First-principles data

compound  symmetry  system  method  remark  result
Zr3Zn2O  P4132  (001) surface, 7.2 Å film  r2SCAN  -  average nearest-neighbor distance ⟨d_NN⟩ 2.308 Å; separation of the film's two opposite outermost atomic planes 6.431 Å; closest atom–atom distance 2.048 Å
Al5PSb4  R3m  (11-20) facet, thickness t = 6.4 Å  N12  doubtful: it includes the strain energy of another functional's geometry  surface energy 0.6 J m⁻²
HfTiMoSi6  P2  neutral Hf-on-Mo antisite, 36-atom cell  HSE06  -  density of electronic states g(E) within roughly 0.4 eV on either side of the Fermi level 0.225 states/eV per atom
chromium palladium oxide CrPd2O6  -  neutral Cr-on-Pd antisite defect in a sheet, cell size N_atoms = 27  PBEsol+SOC  -  total magnetic moment per cell 7.998 μ_B; largest atomic spin magnetic moment 2.036 μ_B; largest magnitude of the atomic orbital moment μ_L 0.076 μ_B
hafnium zirconium silicide HfZrSi2  P4/mmm  (110) facet, thickness t = 13.3 Å  PBEsol  -  vacuum work function 4.5 eV
strontium lanthanum zinc silicide SrLaZn2Si2  P-3m1  -  PBEsol  -  average volume per atom 22 Å³ per atom
HgSSe2Zn2  Pm  neutral O interstitial, vs. pure elements, 24 atoms/cell  PBEsol  -  formation energy -0.1 eV
TiAuZn2  Fm-3m  -  PBEsol  -  theoretical band gap E_g 0.0 eV